Calculated properties

PbSb2Te4 (space group R-3m), temperature: 600, bands: hse06 | Boltzmann transport with scattering in proportion to the density of states (r2SCAN's bands fitted to HSE06's, with spin-orbit coupling) | thermoelectric power of the undoped compound at 600 K, with relaxation time inversely proportional to the density of states: -58 μV K⁻¹
B20 ruthenium monosilicide | Boltzmann transport with scattering in proportion to the density of states (r2SCAN's bands fitted to HSE06's, with spin-orbit coupling) | thermoelectric power of the undoped compound at 600 K, with relaxation time inversely proportional to the density of states: 367 μV K⁻¹ | thermoelectric power for 10²¹ electrons/cm³ at 600 K assuming a relaxation time inversely proportional to the density of states: -241 μV K⁻¹ | S (p-type, 10²¹ cm⁻³, 600 K, 1/τ ∝ DOS): 123 μV K⁻¹
RhSbTe (space group P213), temperature: 600, bands: hse06 | Boltzmann transport with scattering in proportion to the density of states (r2SCAN's bands fitted to HSE06's, with spin-orbit coupling) | thermoelectric power of the undoped compound at 600 K, with relaxation time inversely proportional to the density of states: 457 μV K⁻¹
tetradymite (Bi2Te2S) (space group R-3m), temperature: 600, bands: hse06 | Boltzmann transport with scattering in proportion to the density of states (r2SCAN's bands fitted to HSE06's, with spin-orbit coupling) | thermoelectric power of the undoped compound at 600 K, with relaxation time inversely proportional to the density of states: -140 μV K⁻¹